amorphous In-Ga-Zn oxide (In:Ga:Zn = 3:1:1), Zn atom (bonded to 4 O; 2.85 Å from the defect) at an O vacancy with one H 2.7 Å away (charge -1; as H on metal; the missing O was bonded to 4 In; the metals nearest to the vacant site are In at 1.9 Å, In at 2.3 Å, In at 2.6 Å, In at 2.7 Å and In at 2.8 Å); HSE06 on r²SCAN geometries (remark: such values missed their lab check; a learned potential made the glass; it may ionize in a larger cell; metals trap two of the electrons, and in HSE06 such forms are almost never as stable as charge +1); ⁶⁷Zn C_Q -25.2 MHz
single Nb adatom at a close-packed step of Pt(100); r²SCAN+rVV10 (remark: this method missed its lab check on barriers; the adatom is metastable, as it's lower once it enters or rearranges the surface); E_d for hopping along the lower side of the step edge 1.047 eV
F-43m SiGe containing 3.7×10²⁰ cm⁻³ of Be_Si defects (1.56% of Si sites), atomically ordered alloy, neutral dopants on a regular lattice, r2SCAN cell of the dopant-free crystal, SOC off; TASK on r²SCAN geometries (remark: not checked against measurements); Ω_cell × rms hole–dopant matrix element M_kk′ for k and k′ 0.49 Å⁻¹ apart at 0.26 eV from the band edge 72 eV Å³
amorphous In-Ga-Zn oxide (In:Ga:Zn = 2:1:2), Zn atom (bonded to 4 O; 3.40 Å from the defect) at interstitial H (charge -1; as H on metal; nearest metals Ga at 1.6 Å, Ga at 1.9 Å, Zn at 3.1 Å, In at 3.1 Å and Ga at 3.4 Å); r2SCAN (remark: not checked against measurements; a learned potential made the glass; usually not the lowest form at this charge; includes a lasting rearrangement of the glass; without the cell's charged background, about 0.2 eV higher per unit of positive charge; with the core hole its sign may differ); initial-state Zn 1s core-level shift (CLS) from the mean Zn binding energy in the defect-free film 0.47 eV; Zn 1s binding energy shift in the initial-state approximation, relative to the same atom without the defect 0.44 eV
a-In–Ga–Zn–O with cation ratio In:Ga:Zn = 1:1:2, metal atom (of those within 4 Å) whose 1s level changes most at interstitial H (charge +1); HSE06 on r²SCAN geometries (remark: such values missed their lab check; a learned potential made the glass; some sites include a lasting rearrangement of the glass); highest gallium-71 quadrupolar coupling magnitude C_Q across 11 sites where the atom is gallium 28.9 MHz; 1σ variability of the ⁷¹Ga QCC magnitude (C_Q) among 11 Ga sites 6.4 MHz
reaction Ni(EtCp)2* → Ni(cyclo[C(CHCH3)CHCHCHCH])(EtCp)* + H* on Ni/Si-terminated NiSi(111) precovered with 7.8 Ni per nm², periodic surface cell of 1.54 square nanometres; harmonic transition-state theory on r²SCAN+rVV10//rev-vdW-DF2 (remark: the same calculation in rev-vdW-DF2 missed its lab check on clean surfaces' barriers; may be too fast, as any rise to the separated fragments isn't counted); log10 of the reaction probability per gas-surface collision at 300 °C 0.0
single Al atom adsorbed on the pristine β-Si₃N₄(0001) surface; HSE06+D3(BJ)//r²SCAN+rVV10 (remark: the same calculation in r2SCAN+rVV10 missed its lab check on metal adatoms; it lies within the top layers, so is no ordinary adatom; the surface is metastable, as it has a lower form); adsorption energy referenced to the isolated gas-phase atom (negative if bound) -5.096 eV
Si vacancy near the interface of SiO₂ on the polar faces of 4H-SiC (model 4), 1.3 Å from the SiO₂/4H-SiC(0001̄) interface (C face, interface 2), on the SiC side, site bonded to 4 C; HSE06 (remark: one site in one model; shallow levels aren't counted; the defect moves or rebonds away from this site; includes a wider rearrangement of the stack); trap charge state in equilibrium with E_F at E_v of 4H-SiC 2 e; q(E_F = E_C), 4H-SiC -1 e
bixbyite In2O3 (Ia-3), Ga on In's site next to Mo on In's site, charge +1, spin 1, on the In site with 6 O at a mean 2.18 Å and the In site with 6 O at a mean 2.19 Å, about C1 symmetry, nucleus: In with 6 O at 2.13 to 2.27 Å, 3.33 Å from the atom with the most spin; PBEsol on HSE06 geometries (remark: not a gapped ground state in this method; the isotropic part lacks core polarization); isotropic hyperfine coupling constant a_iso for ¹¹⁵In 99.8 MHz; b(¹¹⁵In) (A∥ = a + 2b) 0.91 MHz
indium zinc oxide (amorphous, 2 In per 1 Zn), O atom (bonded to 2 In and 2 Zn; 2.97 Å from the defect) at interstitial H (charge -1; as H on metal; nearest metals Zn at 1.6 Å, Zn at 1.7 Å, In at 2.9 Å, In at 3.3 Å and Zn at 3.6 Å); HSE06 on r²SCAN geometries (remark: such values missed their lab check; a learned potential made the glass; usually not the lowest form at this charge; includes a lasting rearrangement of the glass); electric quadrupole coupling constant C_Q of the O-17 nucleus 1.85 MHz
InGaZnO₄ (P2/m, #10), tin-zinc pair (Sn_Ga–Zn_Ga), ordered-cation model, N↑ − N↓ equivalent to 1 μB at q = +1 and 0 μB at q = 0; DD-r²SCAN; (+/0) charge transition level above the VBM 0.83 eV; (+/0) charge transition level below the CBM 3.25 eV
amorphous In-Ga oxide (In:Ga = 1:5), O atom (bonded to 3 Ga; 3.62 Å from the defect) at interstitial H (charge -1; as a hydroxyl; nearest metals Ga at 2.4 Å, Ga at 2.5 Å, In at 2.6 Å, Ga at 3.0 Å and Ga at 3.1 Å); HSE06 on r²SCAN geometries (remark: such values missed their lab check; a learned potential made the glass; metals trap two of the electrons, and in HSE06 such forms are almost never as stable as charge +1); electric quadrupole coupling constant C_Q of the O-17 nucleus 4.74 MHz